Computed values

InAlO$_3$ [R3], point defect $\mathrm{Zn_{Al}}$ (site 2 of 2), 1 of 8 replaced | PBE0 | calculated max. energy gap near E$_F$: 3.417 eV | total magnetization of the cell: 1 μB | largest single-site spin moment (m$_{max}$): 0.158 μB